Simulation summary

| Crystal | Space group | Case | Theory | Atomic volume [Å^3/atom] |
|---|---|---|---|---|
| MgCdSTe | No. 156 | (0001) biaxial strain, ε = +1% | PW91 | 30.1 |
| KEuHfWO6 | F-43m | at 4.5 GPa | MACE-MPA-0 (machine-learned potential) | 13.3 |
| Al$_3$Cu$_2$ | No. 164 | - | EAM (force field) | 16.0 |
| GeSSe | No. 164 | - | PBE+D3(BJ) | 20.8 |
| AuCu$_2$AsSe$_3$S | No. 8 | uniaxially strained by +1.5% along [001] | PET-OMAD-S (machine-learned potential) | 21.5 |
| SnSi3 | P-4m2 | - | PBE | 23.9 |
| GaIn$_3$N$_4$ | No. 6 | - | PBE | 14.9 |
| Ge3Sn2SiN8 | Pm | +2% uniaxial strain along [100] | PBEsol | 13.4 |